Simulation summary

Ga4AlIn3Sb8 (R3m, no. 160) / r2SCAN (remark: doubtful: it includes the strain energy of another functional's geometry) / enthalpy of formation -0.21 eV per atom
MgHf2O5 (Cmcm, no. 63), (001) facet, d_slab = 5.2 Å / r2SCAN / CBM depth below vacuum 1.86 eV